First-principles data

CoIr6Ga5 (Immm); r2SCAN meta-GGA; number of electrons in occupied 4p states per Ga atom 2.2; centre of gravity of the occupied Ga 4p states with respect to the Fermi energy -5.38 eV
La2MgNi4Sb3 (P-4m2); r2SCAN meta-GGA; number of electrons in occupied 5s states per Sb atom 1.5; centre of gravity of the occupied Sb 5s states with respect to the Fermi energy -10.17 eV; number of electrons in occupied 5p states per Sb atom 3.7; centre of gravity of the occupied Sb 5p states with respect to the Fermi energy -3.65 eV